1. interstitial La in amorphous Ni₅₅W₄₅, relaxed from the largest voids, mean over sites: DFT-r2SCAN (remark: not checked against measurements; a learned potential made the glass) dissolution energy relative to bulk La 2.14 eV, saddle-point solution energy of the lowest-barrier hop vs. bulk La 4.56 eV
2. 2H-MoSe₂ (P63/mmc) substitutionally doped with iron to 6.7×10²⁰ cm⁻³ (4.17% of the molybdenum sites), bulk layered crystal, periodic array of neutral dopants, at the undoped r2SCAN+rVV10 lattice, site symmetry mm2, no spin-orbit coupling: LAK on r2SCAN+rVV10 geometries (remark: not checked against measurements; another form is close in energy, and other methods may prefer it; other states lie between the host-like edges) calculated E_g(doped) − E_g(undoped), taken between host-like band edges -0.017 eV
3. reactant complex of the gas-phase abstraction Ru(cymene)(chd) + OH → Ru(cyclo[CH2CHCHCHCHCH])(cymene) + H2O, doublet; chd: 1,3-cyclohexadiene, cymene: p-cymene: PW6B95-D3(BJ)//ωB97X-D3(BJ) (remark: not checked against measurements) enthalpy at 298 K with respect to the infinitely separated reactants -143.8 kJ/mol
4. the reaction Ir(EtCp)(CO)2* + O* → Ir(EtCp)(CO)* + CO2* on Ir(111): harmonic transition-state theory on r2SCAN+rVV10//rev-vdW-DF2 (remark: the same calculation in rev-vdW-DF2 missed its lab check on barriers; an adsorbate's ring lies on the surface, and has nearly left its metal; only an estimate, as no saddle converged) base-10 logarithm of the per-site forward rate constant in s⁻¹ at 200 °C and unit coverages 6.3, base-10 logarithm of the per-site forward rate constant in s⁻¹ at 300 °C and unit coverages 7.6, base-10 logarithm of the per-site forward rate constant in s⁻¹ at 400 °C and unit coverages 8.6
5. adsorbed NO on Ru(0001) bearing 1.3 preadsorbed 2,3-dimethylbutadiene (dmbd) molecules per nm², 1.59 nm² cell, dmbd: 2,3-dimethylbutadiene: optB88-vdW//rev-vdW-DF2 (remark: the same calculation in rev-vdW-DF2 missed its lab check on clean surfaces; the clean surface's cell may differ in width) weakening of adsorption relative to the clean surface (positive if weaker) -0.15 eV
6. amorphous In-Ga-Zn oxide (In:Ga:Zn = 1:4:1), Ga atom (bonded to 5 O at 1.86 to 2.02 Å), defect-free, quenched sample 7: r2SCAN with semicore states (remark: such values missed their lab check; a learned potential made the glass) C_Q (e²qQ/h) of ⁷¹Ga 12.1 MHz
7. bare NiSi(010), in the setting Pnma, whose b is the shortest axis, C atom (bonded to 3 H and B) of intact adsorbed BMe3, coverage 0.89 per nm²: r2SCAN ΔSCF on r2SCAN+rVV10 geometries (remark: its lab check passed, but had no case like this; the thin slab distorts; the surface is metastable, as it has a lower form) E_B(C 1s) (E_F = 0, calibrated to one experimental line) 283.69 eV
8. triniobium aluminide [Pm-3n], free-standing 0.2 nm thick (100) film, 1 atomic layer, both faces Al/Nb-terminated: RPBE on rescaled r2SCAN geometries (remark: not checked against measurements) energy per atom relative to the bulk crystal at 0 K (excess atoms referenced to Al metal) 2.349 eV/atom, excess energy per unit nominal surface area at 0 K with metallic aluminum as the reference for surplus atoms 2.05 J/m²
9. interstitial Pb atom in amorphous hydrogenated silicon nitride, a-SiN:H, containing 20 at.% H, charge +4, Fermi level at mid-gap, mean over cells' lowest sites: DD-PBE0 on r2SCAN geometries (remark: not checked against measurements; the glass is a bond-switching model; the guest binds to a flaw of the glass in some cells) E_sol vs. isolated Pb atom 3.92 eV
10. amorphous InGaZnO4 (cooled at 270 K/ps), O atom (bonded to 2 Ga and 1 Zn; 3.34 Å from the defect) at interstitial H (charge +1; as a hydroxyl; nearest metals Zn at 2.3 Å, Zn at 2.5 Å, Ga at 2.7 Å, Ga at 3.0 Å and In at 3.0 Å): DFT-r2SCAN (remark: such values missed their lab check; a learned potential made the glass) ¹⁷O C_Q 4.94 MHz, quadrupole asymmetry parameter η 0.34
11. HZO [Pc], defect pair of substitutional strontium on the hafnium site and substitutional nitrogen on the oxygen site, polar orthorhombic phase, Hf and Zr in alternate (001) planes, charge +1, at a 3-fold site of O, C1 symmetry, atom: the defect's N, with 2 O, 1 Zr, 1 Sr and 1 Hf as neighbours: DFT-r2SCAN on-site IFC along the stiffest principal axis (rest of the lattice fixed) 28.2 eV/Å², self-force constant along the middle principal axis with the rest of the lattice frozen 20.6 eV/Å², smallest eigenvalue of the on-site force-constant matrix with all other atoms held fixed 10.7 eV/Å²
12. gaseous AsH2(vinyl), name: vinylarsine: binary-encounter-Bethe (BEB) theory on G0W0 levels//ωB97X-D3(BJ) (remark: not checked against measurements) total electron-impact ionization cross section at 70 eV 10.2 Å², total electron-impact ionization cross section at 100 eV 9.57 Å², total electron-impact ionization cross section at 200 eV 7.24 Å², total electron-impact ionization cross section at 500 eV 4.09 Å², total electron-impact ionization cross section at 1000 eV 2.44 Å²
13. FeSi-type ruthenium monosilicide, manganese interstitial: DFT-r2SCAN (remark: this charge state isn't settled) shortest Mn–Si separation, defect charge +2 2.13 Å, shortest Mn–Si separation, defect charge +1 2.08 Å, shortest Mn–Si separation, defect charge 0 2.11 Å
14. adlayer of dmap on Al-terminated NiAl(100), 1.49 nm² cell, dmap: 1-dimethylamino-2-propoxide: RPBE//rev-vdW-DF2 (remark: not checked against measurements) adsorbate formation energy, averaged over the adlayer at 4.7/nm², with respect to CH₄(g), H₂O(g), NH₃(g) and H₂(g) 5.78 eV
15. initially unpassivated niobium (110) surface with hydrogen adsorbed to an areal density of 9.8 atoms/nm², 0.92 nm² cell: rev-vdW-DF2//r2SCAN+rVV10 (remark: r2SCAN+rVV10 missed its lab check on level shifts) WF 4.59 eV, Φ(modified) − Φ(unmodified) -0.13 eV
16. aluminum nitride, defect pair of the hydrogen interstitial and substitutional gallium on the aluminum site, charge 0, spin 1/2, about Cs symmetry, nucleus: N with 4 Al at 1.88 to 1.93 Å and 1 H at 2.11 Å, 2.11 Å from the atom with the most spin: DD-PBE0 on HSE06 geometries (remark: this charge is never the stable one) isotropic part of the nitrogen-14 hyperfine tensor 12.8 MHz, axial part b of the ¹⁴N hyperfine interaction (A∥ = a_iso + 2b) 3.58 MHz, ¹⁴N nuclear quadrupole coupling constant 0.19 MHz, site spin magnetisation (Voronoi-cell integration) 0.064 electrons